{"formula": "3rd TS of Si-N scission in SiCN wet etching (etchant H3PO4, water solvent, cluster model SiF3-NHCH3)", "case": "3 further explicit waters, etchant at 1 mol/L, associative path; at this point: Si-O forms", "xc": "ωB97M-V/SMD//B3LYP-D4", "WBI(Si–N_leaving)": 0.47, "partial charge on the central Si from IAO population analysis [e]": 2.00, "leaving-nitrogen IAO charge [e]": -0.63, "Wiberg index of the developing Si···O bond": 0.06}
{"formula": "gaseous Zr(SiH3)(NMe2)3", "case": "name: tris(dimethylamido)(silyl)zirconium", "xc": "binary-encounter-Bethe (BEB) theory on G0W0 levels//ωB97X-D3(BJ)", "remark": "not checked against measurements", "electron-impact total ionization cross section (TICS) at 70 eV [Å²]": 36.6, "electron-impact total ionization cross section (TICS) at 100 eV [Å²]": 35.1, "electron-impact total ionization cross section (TICS) at 200 eV [Å²]": 27.3, "electron-impact total ionization cross section (TICS) at 500 eV [Å²]": 15.8, "electron-impact total ionization cross section (TICS) at 1000 eV [Å²]": 9.51}
{"formula": "Hf(NH2)(HF)F* → Hf(NH2)F* + HF* on Hf/N-terminated HfN(100)", "xc": "harmonic transition-state theory on optB88-vdW//rev-vdW-DF2", "remark": "the same calculation in rev-vdW-DF2 missed its lab check on barriers; freeing the products takes more than this barrier; a reactant or product has no intact minimum", "log10(k_f/s⁻¹) at 200 °C": 10.2, "log10(k_f/s⁻¹) at 300 °C": 10.6, "log10(k_f/s⁻¹) at 400 °C": 11.0}
{"formula": "organosilicate glass (SiCOH) with 25% of its bridges as Si-CH2-Si (Si32C16O48H32 model)", "case": "reaction Si-C + HBr → Si-Br + H-C of one molecule with one Si-C bond, one representative site, d(Si–C) = 1.85 Å, attacked Si bound to 2 O + 2 C, leaving C to 2 H + 2 Si, ∠Si–C–X = 110°, 110°, 111°", "xc": "r2SCAN on r2SCAN+rVV10 geometries", "remark": "not checked against measurements; the glass is a bond-switching model", "pre-reactive complex energy relative to the separated reactants (free molecule and empty glass) [eV]": -0.25}
{"formula": "Nb(110) with 3.3×10¹⁴ F/cm² on its terrace", "case": "etch step *NbF + *F → NbF2(g) (the Nb is an adatom, and takes F from the terrace), 1.23 nm² supercell", "xc": "transition-state theory on rev-vdW-DF2//r2SCAN+rVV10", "remark": "not checked against measurements; a higher saddle may lie on the way; the products lie above the transition state", "log10(k/s⁻¹) for barrier crossing at 25 °C": 7.4, "log10(k/s⁻¹) for barrier crossing at 250 °C": 9.8, "log10(k/s⁻¹) for barrier crossing at 600 °C": 11.1}
{"formula": "α-cristobalite SiO2(101) with 4.9 Si-CH3 per nm²", "case": "Ru atom (in O4Ru; bonded to 4 O) of reacted RuO4 (turned into CH3O4Ru (with CH3 from the slab, on Si)), coverage 0.61 per nm²", "xc": "r2SCAN+rVV10", "remark": "other products may be lower", "shortest Ru–O bond length [Å]": 1.68, "maximum bond distance r_max(Ru–O) [Å]": 1.90, "height above the topmost non-hydrogen atom of the adsorbate-free surface [Å]": 0.6}
{"formula": "MoO2I2(a) → MoOI2(a) + O(a) on the Mo(110) surface with a preadsorbed aluminum density of 14.3 atoms/nm²", "case": "supercell area of 1.12 nm²", "xc": "harmonic transition-state theory on RPBE//rev-vdW-DF2", "remark": "may be too fast, as any rise to the separated fragments isn't counted", "log₁₀ of the surface reaction probability per collision from the gas phase at 300 °C": 0.0}
{"formula": "CuBe", "sg": "Pm-3m", "case": "in tension along [110], other stresses relaxed", "xc": "r²SCAN", "remark": "not checked against measurements; in r2SCAN an instability sets in before the peak", "nominal tensile strain at the stress maximum [%]": 22.5}
{"formula": "hexagonal SiC (4H, P6₃mc) with 1.3×10²¹ Be atoms/cm³ occupying 2.78% of the Si positions", "case": "r2SCAN cell dimensions of the dopant-free crystal, periodic neutral dopants, h site 4-fold coordinated by C, local point group 3m, spin-orbit effects excluded", "xc": "r²SCAN", "remark": "not checked against measurements; another form is close in energy, and other methods may prefer it", "Be character of the CBM [%]": 0.2, "CBM spin splitting (minority − majority) [eV]": 0.006}
{"formula": "slab model of the monoclinic HfO2 (101) surface (P21/c, free-standing, 8 cation layers)", "case": "double-sided H2O adsorption, 3 per side per 41 Å² cell", "xc": "r2SCAN+rVV10", "remark": "not checked against measurements; sensitive to the arrangement of H; the k-mesh can miss a band edge", "ionisation energy I (mean of top and bottom faces) [eV]": 6.11, "EA (average of both surfaces) [eV]": 1.24, "theoretical band gap (counting any surface states) [eV]": 4.87}
{"formula": "a-InGaO (In:Ga = 1:5)", "case": "Ga atom (bonded to 4 O at 1.83 to 1.92 Å), defect-free, melt-quenched sample 6", "xc": "r2SCAN with semicore states", "remark": "such values missed their lab check; a learned potential made the glass", "C_Q(⁷¹Ga) [MHz]": 21.4}
{"formula": "N on O's site with added F near the interface of amorphous SiO2 on amorphous InGaZnO4", "case": "1.3 Å into the amorphous InGaZnO4 from interface 1", "xc": "HISS", "remark": "one site in one model; its depth differs with its charge; not checked against measurements", "energy required to remove the F atom to a free neutral atom at fixed defect charge -1 [eV]": 3.04, "binding energy with respect to atomic F (positive = exothermic binding) at E_F = E_C of amorphous InGaZnO4 [eV]": 3.52}
{"formula": "Al-terminated Al3Ta(110) surface with one Al atom at 1.1 Å depth replaced by Sc", "xc": "rev-vdW-DF2", "h_Sc above the clean-surface top atomic plane [Å]": -1.15, "Sc displacement from the ideal lattice site [Å]": 0.10, "r(Sc–nearest Al) [Å]": 2.81, "r(Sc–nearest Ta) [Å]": 2.82, "Bader charge on Sc [e]": 1.15, "maximum host-atom displacement Δr_max [Å]": 0.11}
{"formula": "rutile GeO2", "sg": "P42/mnm, No. 136", "case": "Co_Ge center, charge -2, spin 3/2, about D2h symmetry, nucleus: O with 2 Ge at 1.81 Å and 1 Co at 2.01 Å, 2.01 Å from the atom with the most spin, mean of 4 alike", "xc": "r2SCAN on HSE06 geometries", "remark": "in a test radical the isotropic part was over 25% off the all-electron value", "¹⁷O Fermi contact term [MHz]": -19.3, "anisotropic ¹⁷O hyperfine coupling constant b (A∥ = a + 2b) [MHz]": -2.91}
{"formula": "a shorted capacitor of wurtzite Al0.67Sc0.33N (0001) between Ti-ended TiN(111) electrodes", "case": "8 cation planes thick, ordered alloy with zigzag chains of the rarer cation, rock-salt TiN strained to fit the film, single domain, with 1/3 F added for each outermost cation at its top interface", "xc": "LDA on r2SCAN+rVV10 geometries", "remark": "not checked against measurements; the electrode is strained by up to 5.6%; an interface reacted; a band edge is near the Fermi level in r2SCAN+rVV10, so carriers may spill into the film", "difference in average electron barrier height of the two interfaces (polarization up minus down) [eV]": -0.10}
{"formula": "reaction Co(Me-amd)2(g) + 4 O2(g) → Co(s) + 4 CO2(g) + 4 HCN(g) + 7 H2(g)", "case": "Me-amd: N,N'-dimethylacetamidinate", "xc": "RPBE//rev-vdW-DF2", "remark": "this method missed its lab check, putting depositions too far uphill", "electronic contribution to the reaction energy [eV]": -10.26, "Gibbs reaction energy at 200 °C, all gases at 1 bar each [eV]": -17.93, "Gibbs reaction energy at 300 °C, all gases at 1 bar each [eV]": -19.20, "Gibbs reaction energy at 400 °C, all gases at 1 bar each [eV]": -20.48}
{"formula": "clean β-Si3N4(0001) surface", "case": "Si atom (bonded to 2 H and 2 I) of intact adsorbed SiH2I2, coverage 0.67 × 10¹⁴ cm⁻²", "xc": "HSE06 ΔSCF on r2SCAN+rVV10 geometries", "remark": "its lab check passed, but had no case like this; the surface is metastable, as it has a lower form; at best metastable, as a reacted form is lower", "Si 2p3/2 core-level binding energy (CLBE, from the surface's pre-adsorption vacuum level, aligned to one measured peak) [eV]": 108.00, "ΔBE(Si 2p3/2) vs. the substrate peak [eV]": 1.19}
{"formula": "bare Ge(100), with buckled dimers (p(2×2))", "case": "C atom (in C8H13Pt; bonded to 3 H and Pt; one of 2 alike) of reacted Pt(MeCp)Me3 (split into C8H13Pt (on Ge) and CH3 (on Ge)), coverage 0.78 per nm²", "xc": "r2SCAN ΔSCF on r2SCAN+rVV10 geometries", "remark": "not checked against measurements; other products may be lower", "core-level C 1s binding-energy shift (relative to C bonded to 3 H and Pt in gaseous Pt(MeCp)Me3) [eV]": -0.61, "initial-state part of the C 1s shift (relative to C bonded to 3 H and Pt in gaseous Pt(MeCp)Me3) [eV]": 0.92, "final-state (screening) part of the C 1s shift (relative to C bonded to 3 H and Pt in gaseous Pt(MeCp)Me3) [eV]": -1.53}
{"formula": "alpha-Ga2O3", "sg": "R-3c, No. 167", "case": "Fe_Ga center, defect charge +2, spin moment 3 μ_B, concentration 1·10²⁰ cm⁻³, neglecting scattering by free electrons and holes", "xc": "PBEsol (partly with r2SCAN force constants) + T-matrix and Boltzmann transport", "remark": "the same calculation in r2SCAN missed its lab check on dopants that give free carriers; leaves out scattering by the defect's spin or reorientation", "average phonon-defect scattering rate at 1.5 THz due to the mass difference only [ns⁻¹]": 0.011, "average phonon-defect scattering rate at 2 THz due to the mass difference only [ns⁻¹]": 0.039, "average phonon-defect scattering rate at 3 THz due to the mass difference only [ns⁻¹]": 0.28, "average phonon-defect scattering rate at 4 THz due to the mass difference only [ns⁻¹]": 2.0, "average phonon-defect scattering rate at 6 THz due to the mass difference only [ns⁻¹]": 4.5, "average phonon-defect scattering rate at 8 THz due to the mass difference only [ns⁻¹]": 6.1}
{"formula": "PH3 adsorbed on Al/Cu-terminated η2-CuAl(001) (axes b < c < a)", "xc": "detailed balance with unit sticking on optB88-vdW//rev-vdW-DF2", "remark": "the same calculation in rev-vdW-DF2 missed its lab check on binding energies", "log10 of the desorption rate constant in s⁻¹ at 200 °C": 8.4, "log10 of the desorption rate constant in s⁻¹ at 300 °C": 9.5, "log10 of the desorption rate constant in s⁻¹ at 400 °C": 10.2}
{"formula": "α-Al2O3", "sg": "R-3c, No. 167", "case": "Mg_Al-Y_Al pair, charge +2, spin 3/2, about C1 symmetry, nucleus: O with 3 Al at 1.87 to 2.02 Å, 4.75 Å from the atom with the most spin", "xc": "HSE", "integrated p spin density inside the atomic PAW sphere [electrons]": 0.562}
{"formula": "interstitial H atom in a stack of amorphous HfO2 and amorphous SiO2 contacted on both sides by TiN(001) electrodes, with 1.7 additional O atoms per square nanometre", "case": "8.5 Å from the electrode's outer plane at interface 1 (with the amorphous HfO2) and 3.7 Å from the boundary between the oxides, in the amorphous HfO2, 8.6×10¹³ per cm²", "xc": "r²SCAN", "remark": "one site in one model; includes a wider rearrangement of the stack; a lone defect's would differ; only one void was searched; not checked against measurements", "E_f at the electrode's E_F (H2 molecule reference) [eV]": -0.23}
{"formula": "amorphous In-Ga-Zn oxide (In:Ga:Zn = 1:1:2)", "case": "O atom (bonded to 1 In, 1 Ga and 1 Zn at 1.85 to 2.26 Å), defect-free, quenched sample 7", "xc": "r2SCAN with semicore states", "remark": "such values missed their lab check; a learned potential made the glass", "C_Q (e²qQ/h) of ¹⁷O [MHz]": 4.52}
{"formula": "hydroxylated wurtzite ZnO(0001), with 5.6 bridging OH per nm²", "case": "surface Zn atom (bonded to 4 O; 1.3 Å below the adsorbate-free surface's top heavy atom; one of 2 alike) beside intact adsorbed NH3, coverage 0.92 per nm²", "xc": "PBEsol ΔSCF on r2SCAN+rVV10 geometries", "remark": "the slab has an unscreened polarization field; the slab's own field lowers the top's lines by roughly 0.2 eV against the substrate's; a bond of the surface opens", "ΔBE(Zn 2p3/2) vs. the substrate peak [eV]": 0.36}